| Crystal | Symmetry | System | Method | Remark | A_iso(²⁵Mg) [MHz] | b(²⁵Mg) = (A∥ − a)/2 [MHz] |
|---|---|---|---|---|---|---|
| MgO | Fm-3m | F on O's site next to interstitial H, charge +1, spin 1/2, about C3v symmetry, nucleus: Mg with 6 O at 2.08 to 2.12 Å, 3.59 Å from the atom with the most spin, mean of 6 alike | DD-PBE0 on HSE06 geometries | this charge is never the stable one; the isotropic part lacks core polarization | -0.60 | -0.18 |